First-principles data

Crystal; Space group; Case; Method; Remark; m_e* [m0]
CsZnBr3; C2/m, monoclinic; -; LDA; doubtful: it relaxed to a cell whose proportions differ from the given one's by over 8%; 0.31
ordered Mg0.75Hg0.25Te0.5Se0.5; Cmm2, orthorhombic; -; WC; -; 0.13
ordered Mg0.4Hg0.2Zn0.4Se; R3m, rhombohedral; -; r2SCAN; -; 0.13
MgV2Cl6; C2/m, monoclinic; atomically thin sheet, layer number N = 1; HSE06+D3(BJ); not the ground state; 0.98
Ca3SeTe2; P-3m1, trigonal; -; rev-vdW-DF2; -; 0.34
VTe2H; R3m, rhombohedral; -; r2SCAN+D3(BJ); -; 0.66
Th2S2SeH2; R-3m; sheet, 1 layer; rVV10; -; 0.71
Rb2ReI6; Fm-3m; -; LDA; not the ground state; 0.85
K2Rb2CdP2; R3m; -; PBEsol+D3(BJ); -; 0.27
Hf2ZrPd4As4; I-42m, tetragonal; -; r2SCAN+rVV10; -; 0.43
BeCu2Br4; I-42m; -; HSE06; -; 0.29
BaZnSe2; P42/m, tetragonal; -; r2SCAN; -; 0.33
Li2Cu6ZrTiTe8; F-43m; -; PBEsol; -; 1.34
ordered In0.5Ga1.5Te5; Cm, monoclinic; -; rev-vdW-DF2; doubtful; 0.31
K4Pd2H6BrCl; Imm2; -; LDA; -; 0.64
K2CuCoH6; P-3m1, trigonal; -; PBEsol; -; 0.80